Calculated properties

When an O atom (bonded to 3 Ga; 3.99 Å from the defect) at an O vacancy holding one H (charge -1; as H on metal; the missing O was bonded to 1 In, 2 Ga and 1 Zn; nearest metals Ga at 1.9 Å, Ga at 2.2 Å, In at 2.3 Å, Ga at 2.9 Å and Zn at 3.0 Å) in amorphous InGaZnO4 with a low mass density of 4.75 g cm⁻³ is calculated with HSE06 on r²SCAN geometries (remark: such values missed their lab check; a learned potential made the glass; metals trap two of the electrons, and in HSE06 such forms are almost never as stable as charge +1), the NQCC C_Q for ¹⁷O is 5.29 MHz.

When an O atom (bonded to 1 In and 3 Zn; 3.98 Å from the defect) at an O vacancy holding two H (charge 0; as two H on metals; the missing O was bonded to 1 In and 2 Zn; nearest metals Zn at 2.2 Å, In at 2.2 Å, Zn at 2.4 Å, In at 2.9 Å and Zn at 3.2 Å) in amorphous mixed oxide of indium, gallium and zinc in the atomic proportions 2:1:3 is calculated with r2SCAN (remark: not checked against measurements; a learned potential made the glass; with the core hole its sign may differ), the initial-state O 1s core-level binding energy shift relative to the O average in the defect-free film is 0.15 eV and the O 1s binding energy shift without final-state effects, relative to the same atom in the absence of the defect is 0.05 eV.

We ran r²SCAN-D4//PBE0-D3(BJ) on the gas-phase reaction Ir(thd)(CO)2 + H2 → IrH(CO)2 + Hthd (thd: 2,2,6,6-tetramethyl-3,5-heptanedionato) (remark: not checked against measurements) and found that its enthalpy change of the reaction at 298 K is 190.8 kJ/mol.

We ran PBEsol on Ruddlesden-Popper Sr4Ti3O10 ((001) film at +2% biaxial strain, space group Aea2, the ideal Ruddlesden-Popper cell's axes a ≤ b) (remark: not checked against measurements; the cell is polar, so this may be a frozen ferroelectric's response) and found that its ionic polarization calculated from formal charges is 18.4 μC/cm2.

We ran ωB97X-D3(BJ) on the transition state of the gas-phase reaction HfCp2Cl2 + cyclo[OSiH2OSiH2OSiH2] → Hf(OSiH2OSiH2OSiH2Cl)Cp2Cl (singlet path; second reactant: a molecular model of a siloxane ring of three Si; surface modeled: silica) and found that its r_Si–Cl (forming bond) is 2.17 Å and its Si–Cl Mayer bond order (forming bond) is 0.85.

We ran PBE0-D3(BJ) on r²SCAN+rVV10 geometries on the reaction Si-C + HF → Si-F + H-C of one molecule with one Si-C bond in amorphous SiOCN network in which 11% of the atoms are hydrogen (simulation cell Si40O40N18C10H14) (3 typical bonds, averaged) (remark: the same calculation in r2SCAN+rVV10 missed its lab check on reaction energies; the glass is a bond-switching model) and found that its energy change on reaction, starting from the free gas and the gas-free glass (negative when favoured) is -0.47 eV.

We ran r²SCAN ΔSCF on r²SCAN+rVV10 geometries on a C atom (in C5MoO5; bonded to O and Mo, and to 3 W of the surface; C-O 1.39 Å, C-Mo 2.22 Å, C-surface W 2.12 to 2.23 Å) of the adsorbed product of the step Mo(CO)6 → Mo(CO)5* + CO* on bare W(110) (coverage 0.88 per nm²) (remark: not checked against measurements; the product may have lower forms) and found that its chemical shift ΔEb of the C 1s photoelectron line after adding the work function of the surface without adsorbates, taking C attached to O and Mo in gas-phase Mo hexacarbonyl as zero is -4.31 eV, its initial-state part of the C 1s shift (relative to C bonded to O and Mo in gaseous hexacarbonylmolybdenum, after adding the adsorbate-free surface's work function) is -0.81 eV and its final-state (screening) part of the C 1s shift (relative to C bonded to O and Mo in gaseous hexacarbonylmolybdenum, after adding the adsorbate-free surface's work function) is -3.50 eV.

When the gas-phase dissociative electron attachment e⁻ + TaCl2(NMe2) → TaCl2⁻ + NMe2 is calculated with CCSD(T)//ωB97X-D3(BJ) (remark: not checked against measurements; a ground state's spin is unsure), the thermodynamic threshold (T = 0 K) is 2.48 eV.

We ran ωB97M-V//ωB97X-D3(BJ) on the gas-phase dissociation As(OMe) → As + OCH3 (remark: not checked against measurements) and found that its D_0 is 2.68 eV.

When Co replacing Ga in wurtzite GaN in P63mc (charge 0, spin 2, about Cs symmetry, nucleus: Co with 4 N at 1.94 to 1.96 Å, part of the defect and with the most spin) is calculated with r²SCAN on HSE06 geometries, the net unpaired spin inside the atomic Voronoi polyhedron is 2.891 electrons.

When CH2CHCH2 adsorbed on Co/Si-terminated CoSi(100) precovered with 12.8 Si per nm² (1.17 nm² cell) is calculated with r²SCAN+rVV10//rev-vdW-DF2 (remark: the same calculation in rev-vdW-DF2 missed its lab check on clean surfaces; the surface itself rearranges; the slab's lower magnetic state isn't used), the formation energy with CH4(g) and H2(g) as reference states is 2.27 eV and the ΔΔE_ads vs. clean surface (positive = weaker binding) is 0.25 eV.

When an S atom (in O2S; bonded to 2 O, and to O of the surface) of reacted SO2 (inserted into a surface Si-O bond) on SiO2 (amorphous, 4.1 surface OH per nm²) (coverage 0.69 × 10¹⁴ cm⁻²) is calculated with r²SCAN ΔSCF on r²SCAN+rVV10 geometries (remark: its lab check passed, but had no case like this; one small patch, and a learned potential made the glass; the surface is metastable, as it has a lower form; other products may be lower), the S 2p3/2 binding energy (referenced to the vacuum level of the adsorbate-free surface, calibrated to one measured line) is 174.13 eV.

When the deposition reaction TiBr4 + 2 SiCl4 + 6 H2 → TiSi2 + 4 HBr + 8 HCl (solid TiSi2, all other species gaseous) is calculated with ωB97M-V with measured sublimation enthalpies and rev-vdW-DF2's formation energy of the solid (remark: this method missed its lab check), the enthalpy of reaction at 298 K is 8.03 eV.

When an N atom (bonded to 2 C and Si, and to Mo of the surface) of intact adsorbed SiMe3(NEt2) on bare Mo(110) (coverage 0.89 per nm²) is calculated with PBEsol ΔSCF on r²SCAN+rVV10 geometries (remark: its lab check passed, but had no case like this), the N 1s binding energy (referenced to the Fermi level, calibrated to one measured line) is 399.40 eV.

We ran optB88-vdW//rev-vdW-DF2 on Br* on Si-terminated HfSi(210) (lattice constants b < c < a) (remark: the same calculation in rev-vdW-DF2 missed its lab check on binding energies) and found that its free energy of adsorption with harmonic vibrational contributions at 200 °C and 10 Pa is -2.58 eV, its free energy of adsorption with harmonic vibrational contributions at 300 °C and 10 Pa is -2.38 eV and its free energy of adsorption with harmonic vibrational contributions at 400 °C and 10 Pa is -2.18 eV.

We ran r²SCAN-D4//ωB97X-D3(BJ) on NbI3⁻ formation by electron attachment to gas-phase NbI4 with loss of a neutral iodine atom (remark: not checked against measurements) and found that its thermodynamic threshold (T = 0 K) is 0.45 eV.

We ran ωB97M-V/C-PCM//B3LYP-D4 on the aqueous reaction CH3COOH + Al(OH)2(NHAl(OH)2(H2O))(H2O) → Al(OH)2(OC(O)(CH3))(H2O) + Al(OH)2(NH2)(H2O) (solutes in molecular (undissociated) form, 1 M in pure water, implicit solvation only) (remark: checked against only a few measurements) and found that its reaction free energy at 25 °C is -44.2 kJ/mol.

When SiHCl2* → SiHCl* + Cl* on Ru(0001) is calculated with rev-vdW-DF2 (remark: the barrier may be far too high, as the path may not begin at the reactant's lowest pose), the dTS(Cl-Si), breaking bond is 2.37 Å, the TS imaginary mode frequency with a frozen slab (absolute value) is 81 1/cm, the Bader charge on the adsorbate in the transition state (net) is -0.12 e and the ΔE_ZPE‡ for the forward reaction is 0.03 eV.

When an In atom (with a share of the trapped electrons; neighbours O at 2.15, 2.20, 2.26, 2.37 and 2.51 Å; nearest metal Ga at 2.81 Å; 1.71 Å from the defect) at an O vacancy holding one H (charge -1; as H on metal; the missing O was bonded to 3 In and 1 Zn; nearest metals Ga at 1.7 Å, In at 1.7 Å, In at 2.5 Å, In at 2.9 Å and Zn at 3.2 Å) in amorphous In-Ga-Zn oxide (In:Ga:Zn = 4:1:1) is calculated with LAK on r²SCAN geometries (remark: such values missed their lab check, which had only other elements; a learned potential made the glass; metals trap two of the electrons, and in HSE06 such forms are almost never as stable as charge +1), the ¹¹⁵In NQCC (C_Q) is -205 MHz and the electric-field-gradient (EFG) asymmetry η is 0.28.

When an As atom (bonded to 2 H and C) of gaseous (tert-butyl)arsine (AsH2(tBu)) (molecule in vacuo) is calculated with r²SCAN ΔSCF on r²SCAN+rVV10 geometries (remark: its lab check passed, but lacked some of these elements), the As 3d5/2 CLS relative to As coordinated to 3 H in an isolated AsH3 molecule is -1.02 eV, the As 3d5/2 CLS in the initial-state approximation, relative to As bonded to 3 H in an isolated AsH3 molecule is -0.38 eV and the core-hole screening part of the As 3d5/2 CLS relative to As coordinated to 3 H in an isolated AsH3 molecule is -0.64 eV.

When O replacing S adjacent to interstitial H in 2H-MoS2 in P63/mmc (2H polytype, at the measured lattice, charge +1, C3v symmetry, atom: the defect's O, with 1 H and 3 Mo as neighbours) is calculated with r2SCAN, the on-site force constant along the stiffest axis (all other atoms fixed) is 58.1 eV/Å², the on-site force constant along the intermediate principal axis (all other atoms fixed) is 12.6 eV/Å² and the minimum principal value of the onsite force-constant tensor Φii (all other atoms clamped) is 12.5 eV/Å².

We ran r²SCAN+rVV10 on polar orthorhombic (Pca21) Hf0.5Zr0.5O2 with Ce on 6.25% of the cation sites (stress-free cell, one SQS of composition Hf15Zr15Ce2O64, uniform +P to -P reversal, polar ↔ spacer layers) (remark: not checked against measurements; another path to the same state is lower) and found that its barrier height for polarization switching is 90.9 meV per formula unit.

We ran one-shot HSE06 on r²SCAN+rVV10 orbitals and geometries on an isolated slab with 8 metal-atom layers built from bulk P21/c HfO2 in the (110) orientation (2×1 surface cell, no adsorbates) (remark: not checked against measurements) and found that its E_surf (mean of both faces) is 1.51 J m⁻² and its energy difference E − Em (m: bulk monoclinic P21/c phase) is 447.7 meV per cation.

We ran HSE06 on interstitial Ti in 4H-SiC (4H polytype, charge 0, spin 1, about Cs symmetry, nucleus: Si with 4 C at 1.80 to 1.98 Å and 1 Ti at 2.20 Å, 2.2 Å from the atom with the most spin) (remark: the ground state is unsure) and found that its net unpaired spin inside the atomic Voronoi polyhedron is 0.030 electrons, its local s-channel spin population (PAW-sphere projection) is -0.003 electrons, its local p-channel spin population (PAW-sphere projection) is 0.002 electrons and its integrated d spin density inside the atomic PAW sphere is 0.011 electrons.

When AlMe2(OiPr) adsorbed on fluorinated β-Ga2O3(010), with 2.9 terminal F and 8.7 bridging F per nm² (coverage 0.73 per nm², reacted: split into AlC4H10O (on F and Ga) and CH3 (on Ga), 1 Al-C bond opened) is calculated with ωB97M-V//r²SCAN+rVV10 (remark: not checked against measurements; counts from the monomer, though the vapour can be largely dimers; the surface is metastable, as it has a lower form; other products may be lower), the reactive adsorption energy relative to the gas-phase molecule (negative = exothermic) is -4.23 eV.

We ran HSE06-D3(BJ)//r²SCAN+rVV10 on the reaction AlBr3* → Al vacancy + AlBr3(g) at a top Al atom (originally bonded to 4 F and 2 O) on a-AlOF (1.39 nm² supercell with the surface rebuilt) (remark: not checked against measurements; a state may be metastable; one site of one small amorphous model) and found that its energy required for desorption of the etch product is 4.59 eV.

We ran rev-vdW-DF2 on Mo4P3 in Pnma and found that its d_min(Mo-Mo) is 2.821 Å, its minimum Mo-P distance is 2.381 Å and its d_min(P-P) is 3.131 Å.

When the reaction CH3Br* → CH3* + Br* on N/Ti-terminated TiN(100) is calculated with harmonic transition-state theory on optB88-vdW//rev-vdW-DF2 (remark: the same calculation in rev-vdW-DF2 missed its lab check on barriers), the log10 of the forward rate constant in s⁻¹ at 200 °C is 11.1, the log10 of the forward rate constant in s⁻¹ at 300 °C is 11.5, the log10 of the forward rate constant in s⁻¹ at 400 °C is 11.8, the log10 of the reverse rate constant in s⁻¹ at 300 °C, per site at unit coverages is -2.9 and the log₁₀ of the surface reaction probability per collision from the gas phase at 300 °C is 0.0.

We ran r2SCAN on an O atom (bonded to 3 In and 1 Zn at 2.13 to 2.19 Å) in amorphous indium zinc oxide with an atomic In:Zn ratio of 1:1 (defect-free, melt-quenched sample 1) (remark: such values missed their lab check; a learned potential made the glass) and found that its NQCC C_Q for ¹⁷O is 2.92 MHz and its electric-field-gradient (EFG) asymmetry η is 0.22.

We ran r²SCAN+rVV10 on an unsupported (111) nanosheet of 5 cation layers taken from the cubic P-43m polymorph of ZrO2 (45 Å² surface cell, 2 O swapped for NH on each of the top and bottom faces) (remark: not checked against measurements; the film left that phase as it relaxed, and what it became depends on the search) and found that its eff. coordination no., cation layer 1 from the surface, avg. of both faces is 6.3, its eff. coordination no., cation layer 2 from the surface, avg. of both faces is 7.1 and its eff. coordination no., cation layer 3 from the surface, avg. of both faces is 6.9.

We ran optB88-vdW//r²SCAN+rVV10 on MoCl5 adsorbed on a-Al2O3 with an OH site density of 7.2 sites/nm² (1.11 nm² periodic slab model) (remark: not checked against measurements; includes a rearrangement of the surface; one patch of a glass that a learned potential made; the reference surface relaxed to a lower form; the slab has a lower form) and found that its energy of molecular adsorption, with negative values meaning bound is -1.92 eV.

When Ti-doped tetragonal HfO2 (P42/nmc) with 3.12% of the cation sites substituted (zero stress, one Hf31TiO64 special quasirandom structure (SQS)) is calculated with HSE06 on r²SCAN+rVV10 geometries (remark: not checked against measurements), the calculated VBM–CBM gap (counting any defect levels) is 5.23 eV.